Computed values

crystal; space group; theory; result
C16H18N2O3S; No. 2; r2SCAN+rVV10; "mean Bader basin volume (C) 9.3 Å³; mean Bader basin volume (H) 6.5 Å³; mean Bader basin volume (O) 15.9 Å³; mean Bader basin volume (N) 11.8 Å³; mean Bader basin volume (S) 25.6 Å³"
LaZnFeTiO6; Pc; r2SCAN+U; computed least direct gap 2.74 eV
Au8AlSn2; No. 12; r2SCAN meta-GGA; "states at the Fermi level per eV per atom of its element (Au 5d) 0.10; states at the Fermi level per eV per atom of its element (Al 3p) 0.39; states at the Fermi level per eV per atom of its element (Sn 5s) 0.11; states at the Fermi level per eV per atom of its element (Sn 5p) 0.53"
Y2NiAl4Ge2; No. 139; r2SCAN meta-GGA; "colour CIELAB (L*) 74; colour CIELAB (a*) 1; colour CIELAB (b*) -3; colour CIELAB (C*) 3"
EuNpN3; Imma; r2SCAN meta-GGA; "plasma frequency 1.38 eV; rms Fermi velocity 0.98 ×10⁵ m/s; resistivity times mean free path 29.6 ×10⁻¹⁶ Ω m²; lowest plasma frequency 1.20 eV; highest plasma frequency 1.62 eV; resistivity times mean free path along best axis 21.3 ×10⁻¹⁶ Ω m²"
Li7Nb12O24; No. 2; r2SCAN meta-GGA; "log moment slope with log volume 0.19; hydrostatic bulk modulus 98.3 GPa"
HgIn3Br3; No. 148; r2SCAN+rVV10; "mean Bader charge (Hg) -0.17 e; mean Bader charge (In) 0.73 e; mean Bader charge (Br) -0.67 e"
KPbBrF2; No. 63; HSE06 hybrid DFT; "computed least direct gap 5.34 eV; computed band gap with spin-orbit coupling 4.70 eV; computed least direct gap with spin-orbit coupling 4.82 eV"
Tl2TaCl6; No. 12; r2SCAN+rVV10 shifted to the HSE06 gap; "refractive index at long wavelengths 2.11; electronic permittivity 4.45; refractive index at 589 nm 2.08; birefringence at long wavelengths 0.084; birefringence at 589 nm 0.256; onset of direct absorption at 1 per μm 1.47 eV"
V5WMn6; No. 65; r2SCAN meta-GGA; volume 13 Å³/atom
SrAg3Au9; No. 12; r2SCAN meta-GGA; "nearest neighbours (Ag–Au) 2.76 Å; nearest neighbours (Au–Au) 2.77 Å; nearest neighbours (Sr–Au) 3.29 Å"
Fr3Pb2F7; No. 139; r2SCAN shifted to the HSE06 gap; "onset of direct absorption at 1 per μm 4.26 eV; computed onset above band gap 0.02 eV; onset of direct absorption at 10 per μm 5.23 eV; direct absorption at 589 nm 0.00 per μm; efficiency of an ideal solar cell 0.5 μm thick by direct absorption 0.0 %"